DFT results

| crystal | symmetry | method | result |
|---|---|---|---|
| CaYSc2Se4 | P2/m | DFT-r2SCAN | interband ε2 at 3 eV 0.78; interband ε2 at 5 eV 7.2 |
| orthorhombic InLa3Ge2 | Immm | DFT-r2SCAN | interband ε2 at 3 eV 12; interband ε2 at 5 eV 8.4 |
| orthorhombic Al5Ag7La | Imm2 | DFT-r2SCAN | interband ε2 at 3 eV 11; interband ε2 at 5 eV 5.2 |
| tetragonal Pd15Mg4Y | P4/mmm | DFT-r2SCAN | interband ε2 at 0.5 eV 78; interband ε2 at 0.75 eV 41; interband ε2 at 1 eV 24; interband ε2 at 1.25 eV 18; interband ε2 at 1.5 eV 16; interband ε2 at 2 eV 17 |
| Cs2InBi2 | C2/m | r2SCAN+rVV10 | interband ε2 at 0.5 eV 6.5; interband ε2 at 0.75 eV 5.0; interband ε2 at 1 eV 5.1; interband ε2 at 1.25 eV 7.2; interband ε2 at 1.5 eV 8.1; interband ε2 at 2 eV 9.1 |
| monoclinic Ga5CuPd | C2/c | DFT-r2SCAN | interband ε2 at 3 eV 15; interband ε2 at 5 eV 6.0 |
| orthorhombic InCo2Y2 | Immm | DFT-r2SCAN | interband ε2 at 0.5 eV 43; interband ε2 at 0.75 eV 44; interband ε2 at 1 eV 43; interband ε2 at 1.25 eV 28; interband ε2 at 1.5 eV 23; interband ε2 at 2 eV 17 |
| tetragonal Mn5WV4 | P4/mmm | DFT-r2SCAN | interband ε2 at 3 eV 23; interband ε2 at 5 eV 11 |
| orthorhombic Pt3Sr7 | Pnma | DFT-r2SCAN | interband ε2 at 0.5 eV 48; interband ε2 at 0.75 eV 31; interband ε2 at 1 eV 27; interband ε2 at 1.25 eV 25; interband ε2 at 1.5 eV 18; interband ε2 at 2 eV 11 |
| tetragonal Rh5Sc3Si2 | P4/mbm | DFT-r2SCAN | interband ε2 at 3 eV 14; interband ε2 at 5 eV 10 |
| tetragonal Sn4GaAg3Ca2 | P-4m2 | DFT-r2SCAN | interband ε2 at 3 eV 16; interband ε2 at 5 eV 4.5 |
| tetragonal Ba2Ag4GeBi3 | P-4m2 | r2SCAN+rVV10 | interband ε2 at 3 eV 14; interband ε2 at 5 eV 6.6 |